Computed values

1. InGaZnO4 (amorphous), O atom (bonded to 4 In; 3.51 Å from the defect) at interstitial H (charge -1; as a hydroxyl; nearest metals Ga at 2.2 Å, Zn at 2.4 Å, Ga at 2.4 Å, In at 2.9 Å and Ga at 3.0 Å): r²SCAN (remark: not checked against measurements; a learned potential made the glass; metals trap two of the electrons, and in HSE06 such forms are almost never as stable as charge +1; includes a lasting rearrangement of the glass; without the cell's charged background, about 0.2 eV higher per unit of positive charge; with the core hole its sign may differ) initial-state O 1s core-level shift (CLS) from the mean O binding energy in the defect-free film 0.39 eV, O 1s BE shift (initial state only, same atom, defective minus pristine) -0.02 eV